First-principles data

Calculations on CdZnSSe (P3m1) with GGA-PBEsol yield a hole mass (harmonic mean over directions) of 0.268 m_e.

With r²SCAN, we obtain for cubic perovskite SZO (remark: doubtful) a hole mass (harmonic mean over directions) of 1.278 m_e.

With PBE+D3, we obtain for AlGaAs2 (No. 156) (3/3 SL) a hole mass (harmonic mean over directions) of 0.185 m_e.

Calculations on ScInO3 (P63/mmc) with GGA-PBEsol (remark: doubtful) yield a hole mass (harmonic mean over directions) of 0.670 m_e.